HSE predicts that the (311) surface of α-Li2O (13.8 Å thick film) has a surface energy of 1.57 J/m2. SevenNet-l3i5 (machine-learned potential) predicts that a neutral Zr vacancy (site 2 of 3) in Zr3S4Te2 [P3m1, #156] (36-atom supercell, elemental reference states) (remark: doubtful: it includes the strain energy of another functional's geometry) has a formation energy of 4.40 eV. GGA-PBEsol predicts that a neutral Au interstitial in NiAu7 [Fm-3m] (32-atom cell, Ni-rich) has a formation energy of 2.52 eV. r2SCAN+SOC predicts that a neutral Pt-on-Nb antisite defect in Nb2PtPd9 [P4/mmm, #123] (24-atom supercell) has a density of states within about 0.4 eV of the Fermi level of 0.652 states/eV per atom. GGA-PBEsol gives the (100) surface of Au2Ag3In2 [C2/m] (9.6 Å film) a surface energy of 0.89 J/m2. r²SCAN predicts that Y2OsNiSi3Ge [Pm, #6] has a mean distance from Si to its 3 nearest neighbours of 2.378 Å. r²SCAN predicts that the (100) surface of In2Ga3Sb5 [I-4m2, #119] (4.4 Å thick film) has a surface energy of 0.41 J/m2. AM05 gives Mg3Cd4ZnO8 [Pmm2] a computed widest gap near the Fermi level of 0.553 eV and a computed gap between filled and empty levels of 0.553 eV. MS-B86bl predicts that Hf4Co7Ge6 [Im-3m, #229] has a density of states within about 0.4 eV of the Fermi level of 0.513 states/eV per atom. HSE gives P substituting for Te (next to 1 Ca and 5 La) in CaLa4Te5 [I4/m] (1 in 15) a density of states within about 0.4 eV of the Fermi level of 0.426 states/eV per atom. PET-MAD-S 1.6+D3(BJ) (machine-learned potential) gives NbS2F2 [P-1, #2] a bulk modulus of 45 GPa. HSE gives Ga3AlP2Sb2 [Pm, #6] a mean electron effective mass of 0.14 m_e.